Calculations on orthorhombic TiSnS$_4$ in Imma, orthorhombic (at 2 GPa) with DFT (PBEsol) yield a lattice parameter a of 6.776 Å, a lattice parameter b of 7.192 Å, a c of 9.979 Å, a D$_{calc}$ of 4.027 g/cm3, a mean nearest-neighbour (NN) spacing of 2.444 Å and a shortest Sn–neighbor distance in the first coordination shell of 2.527 Å.
Calculations on ZrTaNb2N4 in Pmm2 (+1.2% biaxial strain in the (001) plane) with DFT (PBEsol) yield a lattice parameter a of 3.037 Å, a lattice parameter b of 5.570 Å, a c of 5.160 Å, a D$_{calc}$ of 9.780 g/cm3, a mean nearest-neighbour (NN) spacing of 2.204 Å and a shortest Ta–neighbor distance in the first coordination shell of 2.196 Å.
With DFT (PBEsol), we obtain for monoclinic Pd$_2$GeSi in P2$_1$, monoclinic a lattice parameter a of 4.952 Å, a lattice parameter b of 4.706 Å, a c of 5.153 Å, a D$_{calc}$ of 8.726 g/cm3, a mean nearest-neighbour (NN) spacing of 2.480 Å and a lattice parameter β (conventional cell) of 96.38 deg.
With DFT (r2SCAN), we obtain for orthorhombic YRe$_2$SiC in Cmcm, orthorhombic (+0.5% uniaxial strain along [001]) a lattice parameter a of 3.935 Å, a lattice parameter b of 10.85 Å, a c of 7.293 Å, a D$_{calc}$ of 10.70 g/cm3, a mean nearest-neighbour (NN) spacing of 2.204 Å and a shortest Si–neighbor distance in the first coordination shell of 2.471 Å.
With DFT (PBE), we obtain for Cd3ZnTe2Se2 in Cmm2 a lattice parameter a of 8.886 Å, a lattice parameter b of 8.944 Å, a c of 6.285 Å, a D$_{calc}$ of 5.424 g/cm3, a mean nearest-neighbour (NN) spacing of 2.636 Å and a shortest Se–neighbor distance in the first coordination shell of 2.531 Å.
Calculations on CrF3 in R-3c (+1.2% biaxial strain in the (0001) plane) with DFT (PBEsol) yield a lattice parameter a of 4.993 Å, a c of 13.10 Å, a D$_{calc}$ of 3.838 g/cm3, a mean nearest-neighbour (NN) spacing of 1.907 Å, a shortest F–neighbor distance in the first coordination shell of 1.907 Å and a longest F–neighbour distance in the first coordination sphere of 1.907 Å. Experiment gives unstrained CrF3 (R-3c) a density of 3.8 g/cm³ (288 to 298 K). Experiment gives unstrained CrF3 (VF3 type, R-3c) a = 4.989, c = 13.219 Å.
With DFT (PBE), we obtain for Sr3ZrTi2O9 in P4/mmm (-3% biaxial strain in the (001) plane) a lattice parameter a of 3.918 Å, a c of 12.23 Å, a D$_{calc}$ of 5.251 g/cm3, a mean nearest-neighbour (NN) spacing of 2.123 Å, a shortest O–neighbor distance in the first coordination shell of 1.959 Å and a longest O–neighbour distance in the first coordination sphere of 2.165 Å.
With DFT (PBEsol), we obtain for trigonal GaB$_3$As$_2$Sb$_2$ in P3m1, trigonal (-1.6% uniaxial strain along [0001]) a lattice parameter a of 3.680 Å, a c of 12.09 Å, a D$_{calc}$ of 5.804 g/cm3, a mean nearest-neighbour (NN) spacing of 2.166 Å, a shortest As–neighbor distance in the first coordination shell of 2.061 Å and a longest As–neighbour distance in the first coordination sphere of 2.340 Å.